DFT results

We ran r2SCAN on Rh2Zn3Sn2 (P63/mmc) (remark: metallic, and in good metals electrons carry most of the heat) and found that its Pugh's ratio B/G is 3.09, its P-wave velocity V<sub>P</sub> is 4.54 km s⁻¹, its transverse sound velocity is 2.16 km s⁻¹, its average speed of sound is 2.43 km s⁻¹, its Debye temperature is 279 K and its κ<sub>L</sub>,min is 0.73 W m⁻¹ K⁻¹.